Simulation summary

formula; space group; theory; mean phonon frequency (Ta) [cm-1]; mean phonon frequency (Ni) [cm-1]; mean phonon frequency (B) [cm-1]
tantalum nickel boride (TaNiB2); #62; r2SCAN; 152; 248; 600